Calculations on the reaction Zr-O-H* + Hf(NMe2)4 → Zr-O-Hf(NMe2)3* + HNMe2 (next cycle's ligand exchange; following O-H* + ZrCl4 → O-ZrCl3* + HCl and then O-ZrCl3* + H2O → O-ZrCl2(OH)* + HCl and then O-ZrCl2(OH)* + H2O → O-ZrCl(OH)2* + HCl and then O-ZrCl(OH)2* + H2O → O-Zr(OH)3* + HCl; the grafted Zr is bonded to one O and one OH of the surface) on SiO$_{2}$(101) surface (α-cristobalite) bearing 4.9 OH/nm² as single silanols (1.63 nm² supercell) with ωB97M-V//r2SCAN+rVV10 (remark: r2SCAN+rVV10 missed its lab check on barriers; a lower path may exist) yield a transition-state energy relative to the adsorbed state of 0.27 eV, a transition-state energy relative to the separated reactants of -1.95 eV, an energy barrier of the reverse surface reaction, from adsorbed products of 1.12 eV and an overall energy barrier including desorption (largest rise from any state to a later one) of 1.58 eV.